formation of the neutral aqueous complex [IrCl3(H2O)3] from [IrCl2(H2O)4]⁺ and Cl⁻ with release of H2O
functional: PBE0-D3(BJ)/SMD//B3LYP-D4 with no outer waters
remark: the same calculation in ωB97M-V/SMD missed its lab check; the method's mean absolute error on like measurements is 8.8 log units
lg K for complex formation at 25 °C: 13.1